First-principles data

monoclinic InAlN₂ (Cm), (100) biaxial strain, ε = -1.2% / PET-OMAD-S (machine-learned potential) / ΔE vs. the undeformed cell: 3.809 meV/atom / mean biaxial stress (tension positive): -4.014 GPa
orthorhombic Cd₄HgSe₂Te₃ (Imm2), (100) biaxial strain, ε = +0.5% / DFT-PBEsol / ΔE vs. the undeformed cell: 0.253 meV/atom / mean biaxial stress (tension positive): 0.346 GPa